Compound, Functional, Remark, Result
O2 on the (111) face of copper with 3/8 of a monolayer of O adatoms at sites neighboring the pair, PET-MAD (a learned potential), -, activation barrier for dissociation of O2 0.00 eV; dissociative chemisorption energy ΔE_diss of O2 -0.786 eV
O2 on O(1/4 ML)/Rh(1 ML)/Ir(111), r²SCAN (our DFT code), -, activation barrier for dissociation of O2 0.00 eV; dissociative chemisorption energy ΔE_diss of O2 -3.16 eV; work function before O2 adsorption 5.77 eV
"O2 on O-precovered 1 ML Os/Cu(111) (3/4 ML O, +8% strain)", PET-MAD (a learned potential), -, activation barrier for dissociation of O2 0.00 eV; dissociative chemisorption energy ΔE_diss of O2 -5.36 eV
O2 on Ir(111) precovered with 3/4 ML O, BEEF-vdW (VASP), -, activation barrier for dissociation of O2 0.97 eV; dissociative chemisorption energy ΔE_diss of O2 -0.0658 eV; work function before O2 adsorption 6.74 eV
"O2 on a monolayer of Pt on Ru(0001), bare", PET-MAD (a learned potential), -, activation barrier for dissociation of O2 0.00 eV; dissociative chemisorption energy ΔE_diss of O2 -2.75 eV
O2 on O(1/4 ML)/Pt(1 ML)/Au(111), HSE06 (VASP), -, activation barrier for dissociation of O2 1.5 eV; dissociative chemisorption energy ΔE_diss of O2 -1.30 eV; work function before O2 adsorption 5.83 eV
O2 interacting with a clean Au(111) slab, r²SCAN (VASP), -, activation barrier for dissociation of O2 1.4 eV; dissociative chemisorption energy ΔE_diss of O2 -0.35 eV; work function before O2 adsorption 5.31 eV
O2 on Mo(110) precovered with 1/4 ML O, PET-MAD (a learned potential), -, activation barrier for dissociation of O2 0.00 eV; dissociative chemisorption energy ΔE_diss of O2 -9.06 eV
O2 on O(1/4 ML)/W(1 ML)/Re(0001), PET-MAD (a learned potential), -, activation barrier for dissociation of O2 0.00 eV; dissociative chemisorption energy ΔE_diss of O2 -10.7 eV
O2 on V(110) precovered with 1/4 ML O, the mean of r²SCAN and BEEF-vdW, -, activation barrier for dissociation of O2 0.00 eV; dissociative chemisorption energy ΔE_diss of O2 -9.79 eV; work function before O2 adsorption 4.77 eV
"O2 on O-precovered 1 ML Re/Ir(111) (3/4 ML O, -4% strain)", PET-MAD (a learned potential), -, activation barrier for dissociation of O2 0.00 eV; dissociative chemisorption energy ΔE_diss of O2 -6.68 eV
"O2 on O-precovered 1 ML Os/Ni(111) (3/4 ML O, +10% strain)", r²SCAN (VASP), -, activation barrier for dissociation of O2 0.74 eV; dissociative chemisorption energy ΔE_diss of O2 -2.98 eV; work function before O2 adsorption 6.14 eV
"O2 on O-precovered 1 ML Re/Os(0001) (3/4 ML O, -0.8% strain)", the mean of r²SCAN and BEEF-vdW, a saddle wasn't confirmed, activation barrier for dissociation of O2 0.22 eV; dissociative chemisorption energy ΔE_diss of O2 -5.83 eV; work function before O2 adsorption 6.36 eV
"O2 on a monolayer of Rh on Pt(111), with oxygen at 1/4 ML", BEEF-vdW (VASP), -, activation barrier for dissociation of O2 0.00 eV; dissociative chemisorption energy ΔE_diss of O2 -3.41 eV; work function before O2 adsorption 5.80 eV
O2 on the (0001) face of rhenium with 3/8 of a monolayer of O adatoms at sites neighboring the pair, PET-MAD (a learned potential), -, activation barrier for dissociation of O2 0.00 eV; dissociative chemisorption energy ΔE_diss of O2 -8.45 eV
O2 on Ru(0001) precovered with 1/2 ML O, r²SCAN (VASP), -, activation barrier for dissociation of O2 0.00 eV; dissociative chemisorption energy ΔE_diss of O2 -3.70 eV; work function before O2 adsorption 5.82 eV
O2 on bare Zn_ML/Ir(111) (ε = -4.5%), PET-MAD (a learned potential), -, activation barrier for dissociation of O2 0.00 eV; dissociative chemisorption energy ΔE_diss of O2 -5.79 eV
O2 on a Pt monolayer on Ir(111) with 3/8 ML of preadsorbed O away from the pair, the mean of r²SCAN and BEEF-vdW, -, activation barrier for dissociation of O2 0.83 eV; dissociative chemisorption energy ΔE_diss of O2 0.54 eV; work function before O2 adsorption 6.23 eV
O2 on Zr(0001) precovered with 1/2 ML O, r²SCAN (VASP), -, activation barrier for dissociation of O2 0.00 eV; dissociative chemisorption energy ΔE_diss of O2 -11.4 eV; work function before O2 adsorption 4.07 eV
"O2 on Co(0001), with oxygen at 3/8 ML, beside the pair", r²SCAN (VASP), -, activation barrier for dissociation of O2 0.00 eV; dissociative chemisorption energy ΔE_diss of O2 -2.47 eV; work function before O2 adsorption 6.15 eV
O2 on O(1/4 ML)/Ru(1 ML)/Re(0001), PET-MAD (a learned potential), -, activation barrier for dissociation of O2 0.00 eV; dissociative chemisorption energy ΔE_diss of O2 -6.51 eV
O2 interacting with a clean Rh(111) slab, "BEEF-vdW (Quantum ESPRESSO, free layers: 2, layers: 4)", -, activation barrier for dissociation of O2 0.00 eV; dissociative chemisorption energy ΔE_diss of O2 -3.68 eV; work function before O2 adsorption 5.37 eV
O2 on 1 ML Pd/Ru(0001) (clean surface), HSE06 (our DFT code), -, activation barrier for dissociation of O2 1.3 eV; dissociative chemisorption energy ΔE_diss of O2 -0.616 eV; work function before O2 adsorption 4.87 eV
O2 on W(110) precovered with 1/4 ML O, the mean of r²SCAN and BEEF-vdW, -, activation barrier for dissociation of O2 0.00 eV; dissociative chemisorption energy ΔE_diss of O2 -7.75 eV; work function before O2 adsorption 4.92 eV